formula, symmetry, system, method, remark, result
"(0001) surface of wurtzite CoO bearing 5.7 bridging OH groups per square nanometre, representing cobalt native oxide", -, "reaction HfCl4 → HfCl3* + Cl* at a full inhibitor layer of aniline (bound by aniline + OH* → C6H6N* + H2O; 3.6 per nm²), 1.40 nm² periodic slab, gas held at 10 Pa", transition-state theory on r2SCAN+rVV10, "not checked against measurements; from a constrained structure, not a true saddle; other bonds change too; the constraint may raise the top; with estimated vibrations", "log₁₀ of the net reaction rate per surface site (s⁻¹) at 150 °C, side reactions ignored 4.2; log₁₀ of the net reaction rate per surface site (s⁻¹) at 250 °C, side reactions ignored 4.1; log₁₀ of the net reaction rate per surface site (s⁻¹) at 350 °C, side reactions ignored 4.0"
amorphous HfO2 with 6.7 OH per nm², -, "(cyclopentadienyl)tris(dimethylamido)hafnium adsorbed on a full inhibitor layer of methanethiol (bound by MeSH + OH* → CH3S* + H2O; 3.3 per nm²), less one molecule per cell,, 1.19 nm² cell", transition-state theory on HSE06-D3(BJ)//r2SCAN+rVV10, not checked against measurements; one patch of a glass that a learned potential made; with estimated vibrations, molecular desorption activation energy from the local Arrhenius slope at 250 °C 1.39 eV; base-10 logarithm of the rate constant for desorption of the intact molecule in s⁻¹ at 150 °C 2.5; base-10 logarithm of the rate constant for desorption of the intact molecule in s⁻¹ at 250 °C 5.7; base-10 logarithm of the rate constant for desorption of the intact molecule in s⁻¹ at 350 °C 7.9
"otherwise H-covered Si(001)-2×1, with its top two layers of Ge", -, "reaction Cl* + H* → HCl(g) (recombinative desorption; both atoms leave one Ge atom) with both atoms from the first of two neighbouring top atoms that aren't dimerised (GeH-Cl and GeH-H), 2.36 nm² cell", ωB97M-V//r2SCAN+rVV10, not checked against measurements, reaction energy with products at infinite separation 1.51 eV; energy of reaction to the adsorbed products (desorption not included) 1.36 eV; desorption energy of the gaseous product 0.16 eV
Si monovacancy in the vicinity of the Si0.75Ge0.25(001)/SiO2 interface with Si0.75Ge0.25 biaxially strained to the Si lattice parameter, -, "depth 2.0 Å in Si0.75Ge0.25 from interface 2, 4 Si nearest neighbours", DFT (r2SCAN), one site in one model; the defect moves or rebonds away from this site; includes a wider rearrangement of the stack; not converged with the cell's size; the same calculation in HSE06 missed its lab check, effective Hubbard correlation energy U of the defect at charge -1 -0.01 eV
anatase polymorph of TiO2 with 2 Al and 2 Sb incorporated substitutionally at Ti sites for every 8 formula units, -, "lowest-energy configuration in the search, zero-stress geometry, symmetry C2/m, a ≤ b along the parent anatase axes", DFT (PBEsol), not checked against measurements, lattice parameter a 3.751 Å; unit-cell edge length b 3.798 Å; unit-cell edge length c 9.655 Å; V per formula unit 34.38 Å^3; maximum angular distortion of the unit cell from 90° 0.1 deg
the bcc Mo(110) / about 7 Å of melt-quenched MoO2 / bcc Mo(110) junction, -, "the lowest in energy of 3 small samples, listed from the bottom up, close-packed rows parallel", PBEsol + Landauer transport, the same calculation in r2SCAN missed its lab check on sharp joins of pure metals; a learned potential made the glass; the film has reacted with the leads; its magnetic state is unsure, "ASR (area-specific resistance) 6.15 fΩ m²; ⟨R⟩, average electron reflection probability 88.0 %; Landauer conductance divided by cross-sectional area 0.1430 ×10¹⁵ S/m²"
a bilayer of α-In2Se3 (fourfold side up) on α-In2Se3 (fourfold side down) midway between AbBcA BaCcB and AbBcA CbAaC stacking, -, "sites lettered from the bottom, anions in capitals, doped by two symmetric gates, carriers at 300 K, atoms held fixed", r2SCAN+rVV10, not checked against measurements, electronic free energy relative to AbBcA BaCcB stacking with 3×10¹³ holes per cm² 21.94 meV per unit cell; electronic free energy relative to AbBcA BaCcB stacking with 1×10¹³ holes per cm² 22.02 meV per unit cell; electronic free energy relative to AbBcA BaCcB stacking with 0.3×10¹³ holes per cm² 21.98 meV per unit cell; electronic free energy relative to AbBcA BaCcB stacking with no carriers 21.96 meV per unit cell; electronic free energy relative to AbBcA BaCcB stacking with 0.3×10¹³ electrons per cm² 21.97 meV per unit cell; electronic free energy relative to AbBcA BaCcB stacking with 1×10¹³ electrons per cm² 21.97 meV per unit cell
substitutional Sb atom in the top layer of Ru(10-10), -, -, rev-vdW-DF2, -, vertical offset of Sb above the highest atoms of the clean substrate 0.44 Å; Δr(Sb) relative to the lattice site 0.44 Å; nearest Sb–Ru separation 2.78 Å; net Bader charge of Sb 0.19 e; largest shift in a host atom's position 0.11 Å
self-trapped holes (a peroxide at charge +2) in amorphous In-Zn oxide (In:Zn = 1:1), -, "charge +2, as a peroxide ion, with O bonded to In at 2.15 Å, In at 2.36 Å, and O bonded to Zn at 1.92 Å, Zn at 2.06 Å", DFT (r2SCAN), a learned potential made the glass, O–O bond length 1.495 Å; harmonic frequency of the defect's highest localized mode with the host clamped 853 cm-1; mean QTAIM charge of those O atoms -0.69 e
ordered In0.125Al0.875N, "Cm, #8", "point defect Ni_In, alloy with ordered site occupancies", DFT (r2SCAN), -, "shortest Ni–N separation, defect charge -1 1.99 Å; displacement of Ni from the lattice site in charge state -1 0.05 Å"
low-density non-crystalline InGaZnO4 (mass density 5.24 g/cm³), -, "O atom (bonded to 3 Ga; to 2 Ga without the defect; 3.89 Å from the defect) at an O vacancy holding one H (charge -1; as H on metal; the missing O was bonded to 1 In, 1 Ga and 1 Zn; nearest metals Ga at 1.8 Å, Zn at 2.1 Å, In at 2.3 Å, Zn at 2.9 Å and Zn at 3.2 Å)", LAK on r2SCAN geometries, "such values missed their lab check; a learned potential made the glass; it may ionize in a larger cell; metals trap two of the electrons, and in HSE06 such forms are almost never as stable as charge +1", ¹⁷O C_Q 2.84 MHz
the gas-phase ligand exchange SnCl4 + Al(C2H5)3 → Sn(C2H5)Cl3 + Al(C2H5)2Cl, -, -, transition-state theory with Eckart tunneling on ωB97M-V//ωB97X-D3(BJ), "not checked against measurements; overstated, as the saddle lies below the reactants", decadic logarithm of the reaction rate constant in cm³ per molecule per second at 100 °C in the high-pressure limit -14.2; decadic logarithm of the reaction rate constant in cm³ per molecule per second at 200 °C in the high-pressure limit -14.5; decadic logarithm of the reaction rate constant in cm³ per molecule per second at 300 °C in the high-pressure limit -14.6; decadic logarithm of the reaction rate constant in cm³ per molecule per second at 400 °C in the high-pressure limit -14.7